crystal	system	functional	min. Wiberg BO for La–O(carboxyl)	WBI_max for La–O(carboxyl)	smallest La–O(water) Wiberg bond index (WBI)	largest Wiberg index between lanthanum and any aqua ligand
aqueous [La(C2O4)2(H2O)4]⁻	dodecahedral, singlet, ligand bound by 4 carboxyl O; ligand, in any protonation state: oxalate	ωB97M-V/SMD//B3LYP-D4 with no outer waters	0.32	0.34	0.22	0.24